When Ba on Hf's site next to S on O's site in monoclinic HfO2 (P21/c) (charge +2, at a 3-fold site of O, C1 symmetry) is calculated with HSE06 at r2SCAN's lattice, the average distance between the defect S atom and 2 neighboring O atoms is 1.622 Å.